1. γ-Ge3N4 (Fd-3m): HSE06+D3(BJ) computed widest gap near the Fermi level 3.420 eV, computed gap between filled and empty levels 3.420 eV
2. WMo$_{3}$N$_{4}$ (No. 164), point defect Ta$_{W}$, 1 of 4 replaced: PET-OMat-S (machine-learned potential) substitution energy -1.6 eV